GaAl3P4 (space group P-43m), Ru_Al defect, atomically ordered alloy by DFT-r2SCAN (remark: this charge state isn't settled) -> distance from the Ru atom to its nearest neighbour, P (charge -1) 2.32 Å, displacement of the Ru atom from the lattice site (charge -1) 0.00 Å